First-principles data

| Formula | Symmetry | Case | Theory | Result |
|---|---|---|---|---|
| Ba₂B₆O₁₁ | Pc, #7 | - | r2SCAN meta-GGA | density 4.08 g/cm³; energy above competing phases 27 meV/atom; cohesive energy 6.63 eV/atom |
| KZnP | P-6m2 | - | r2SCAN+rVV10 | density 3.14 g/cm³; energy above competing phases 8 meV/atom; cohesive energy 2.62 eV/atom |
| IrSeI | P2₁/c, #14 | NSP calculation | optB86b-vdW | density 9.46 g/cm³; states at Fermi level 0.313 per eV per atom |
| SnPdGd | Pnma, #62 | - | r2SCAN meta-GGA | density 9.42 g/cm³; energy above competing phases -75 meV/atom; cohesive energy 4.73 eV/atom; states at Fermi level 0.50 per eV per atom |